According to harmonic transition-state theory on RPBE//rev-vdW-DF2, the reaction Ru(EtCp)* + O* → Ru(cyclo[C(CHCH3)CHCHCHCH])* + OH* on Ru(10-11) (remark: an adsorbate's ring lies on the surface, and has nearly left its metal; the barrier may be too low, as DFT didn't follow the whole path) has a log10 of the backward rate constant in s⁻¹ (300 °C, per site at unit coverages) of 8.0.